First-principles data

Formula & System & Functional & Remark & Mean Born effective charge of O along a [e] & Mean Born effective charge of O along b [e] & Mean Born effective charge of O along c [e] \\
\hline
La/K co-doped perovskite CaTiO$_{3}$ (1 La_Ca + 1 K_Ca per 8 f.u.) & lowest arrangement found, stress-free, space group R3, pseudocubic axes a ≤ b ≤ c & PBEsol on r2SCAN+rVV10 geometries & not checked against measurements & -3.01 & -3.01 & -3.01 \\